DFT results

A (100) slab of SrZn2Al2 (slab thickness of about 8 Å, indexed in the ordered cell, Al atoms nearest the surface replaced with Si) was studied in OFR2 (remark: doubtful), where its density of electronic states g(E) within roughly 0.2 eV on either side of the Fermi level equals 0.336 states/eV per atom.
Within r²SCAN, ordered Mg0.5Zn0.5Hf2 in P4/mmm is found to have a density of electronic states g(E) within roughly 0.2 eV on either side of the Fermi level of 0.653 states/eV per atom.
The (10-11) surface of Co2ZnSn4 in R-3m (3.6 Å film) was studied in HISS (remark: doubtful), where its density of electronic states g(E) within roughly 0.2 eV on either side of the Fermi level equals 0.338 states/eV per atom.
Within HSE06, the (101) face of YNi2Zn4 in I4/mmm (11.7 Å slab) is found to have a density of electronic states g(E) within roughly 0.2 eV on either side of the Fermi level of 0.439 states/eV per atom.
Within PBEsol, the (001) face of Ca2Pd2Au3 in C2/m (6.4 Å slab) is found to have a density of electronic states g(E) within roughly 0.2 eV on either side of the Fermi level of 0.442 states/eV per atom.
The (001) surface of Ti3V in Cmcm (8.5 Å film) was studied in HSE06, where its density of electronic states g(E) within roughly 0.2 eV on either side of the Fermi level equals 1.072 states/eV per atom.
The (100) face of AgSbSe3 in C2/m (20.4 Å slab) was studied in r2SCAN+SOC, where its density of electronic states g(E) within roughly 0.2 eV on either side of the Fermi level equals 0.519 states/eV per atom.
Within HSE06, the (010) surface of Ca4AuSnN2 in Amm2 (3.5 Å film) (remark: doubtful: the cells may differ in a second way, such as a distortion that only some of them made, so their differences needn't come from the stated change) is found to have a density of electronic states g(E) within roughly 0.2 eV on either side of the Fermi level of 0.272 states/eV per atom.
The (110) face of CoNiAs in F-43m (9.5 Å slab) was studied in HSE03, where its density of electronic states g(E) within roughly 0.2 eV on either side of the Fermi level equals 0.410 states/eV per atom.
The (11-20) face of Ag4Cu3Al in R3m (5.6 Å slab) was studied in SG4 (remark: doubtful: the k-mesh, or the interpolation on it, may be too coarse), where its density of electronic states g(E) within roughly 0.2 eV on either side of the Fermi level equals 0.311 states/eV per atom.
Within HSE06, the (110) face of MnFe2PdNi2 in P4/mmm (3.7 Å slab) is found to have a density of electronic states g(E) within roughly 0.2 eV on either side of the Fermi level of 0.282 states/eV per atom and a highest spin magnetic moment among all atomic sites of 4.258 μB.
Within r2SCAN+SOC, the (11-20) face of Ti4C2AsP in P-6m2 (7.8 Å slab) is found to have a density of electronic states g(E) within roughly 0.2 eV on either side of the Fermi level of 0.394 states/eV per atom.
A free-standing 2D crystal of NbTi2Mo2S10 in Cm (1-layer) was studied in r2SCAN+D3(BJ), where its density of electronic states g(E) within roughly 0.2 eV on either side of the Fermi level equals 0.494 states/eV per atom.
The (10-11) face of FeRh4Si2 in R-3m (6.9 Å slab) was studied in HSE06, where its density of electronic states g(E) within roughly 0.2 eV on either side of the Fermi level equals 0.256 states/eV per atom, its spin polarisation near the Fermi level equals 2.61 % and its highest spin magnetic moment among all atomic sites equals 3.583 μB.
Within PBEsol, the (100) face of MnPtCu2 in I4/mmm (5.5 Å slab) is found to have a density of electronic states g(E) within roughly 0.2 eV on either side of the Fermi level of 0.574 states/eV per atom, a spin polarisation near the Fermi level of -24.98 % and a highest spin magnetic moment among all atomic sites of 4.075 μB.
Within optB88-vdW, the (110) face of Ba4PtAg2 in C2/m (13.5 Å slab) is found to have a density of electronic states g(E) within roughly 0.2 eV on either side of the Fermi level of 0.610 states/eV per atom.
Within PBEsol, Ca5LaN4 in C2/m is found to have a density of electronic states g(E) within roughly 0.2 eV on either side of the Fermi level of 0.238 states/eV per atom.
The (10-10) face of Sr2Cu3Al6 in P-62m (6.7 Å slab) was studied in rev-vdW-DF2 (remark: doubtful), where its density of electronic states g(E) within roughly 0.2 eV on either side of the Fermi level equals 0.420 states/eV per atom.
Within r²SCAN, the (110) face of CrCo4 in I4/m (11.6 Å slab) (remark: doubtful) is found to have a density of electronic states g(E) within roughly 0.2 eV on either side of the Fermi level of 1.007 states/eV per atom, a spin polarisation near the Fermi level of -25.29 % and a highest spin magnetic moment among all atomic sites of 2.844 μB.
Within LDA, Ba2ScO4 in I4/mmm is found to have a density of electronic states g(E) within roughly 0.2 eV on either side of the Fermi level of 1.163 states/eV per atom.
Within TM, a free-standing 2D crystal of ZrTaSnSe6 in Cm (2L) is found to have a density of electronic states g(E) within roughly 0.2 eV on either side of the Fermi level of 0.253 states/eV per atom.
A (001) slab of LuSn2 (around 8 Å in thickness) was studied in PBEsol, where its density of electronic states g(E) within roughly 0.2 eV on either side of the Fermi level equals 0.516 states/eV per atom.
The (11-20) face of Au3Cu in R-3m (8.5 Å slab) was studied in LDA, where its density of electronic states g(E) within roughly 0.2 eV on either side of the Fermi level equals 0.312 states/eV per atom.
A (001) slab of MoNiB2 (thickness t ≈ 13 Å (ordered-cell indices)) was studied in r²SCAN, where its density of electronic states g(E) within roughly 0.2 eV on either side of the Fermi level equals 0.294 states/eV per atom.
Within r²SCAN, a (11-20) slab of PtAg3 (thickness ≈ 8 Å, indexed as {110} in the underlying cubic cell, Au substituted for the outermost Ag) (remark: doubtful) is found to have a density of electronic states g(E) within roughly 0.2 eV on either side of the Fermi level of 0.419 states/eV per atom.
The (110) face of Zr2TiAl in Fm-3m (9.5 Å slab) was studied in HSEsol, where its density of electronic states g(E) within roughly 0.2 eV on either side of the Fermi level equals 0.647 states/eV per atom, its spin polarisation near the Fermi level equals -21.77 % and its highest spin magnetic moment among all atomic sites equals 1.822 μB.
Within AM05, Sc3Mo4 in I4/mmm is found to have a density of electronic states g(E) within roughly 0.2 eV on either side of the Fermi level of 1.003 states/eV per atom.
The (100) face of LaNi9In2 in P4/mbm (12.3 Å slab) was studied in PBEsol, where its density of electronic states g(E) within roughly 0.2 eV on either side of the Fermi level equals 1.258 states/eV per atom, its spin polarisation near the Fermi level equals -41.59 % and its highest spin magnetic moment among all atomic sites equals 0.364 μB.
The (100) face of BaMgGaSn2 in I-4m2 (7.0 Å slab) was studied in PBEsol, where its density of electronic states g(E) within roughly 0.2 eV on either side of the Fermi level equals 0.494 states/eV per atom.
Within PBEsol, the (110) face of Ir3PtAl4 in P4/mmm (4.1 Å slab) is found to have a density of electronic states g(E) within roughly 0.2 eV on either side of the Fermi level of 0.666 states/eV per atom.
Within HSE06, NaZrS2 in R-3m is found to have a density of electronic states g(E) within roughly 0.2 eV on either side of the Fermi level of 0.327 states/eV per atom and a mean Fermi speed of 6.217 10⁵ m/s.
The (100) face of Mo6Ag in Fmmm (7.8 Å slab) was studied in HSE06, where its density of electronic states g(E) within roughly 0.2 eV on either side of the Fermi level equals 0.707 states/eV per atom.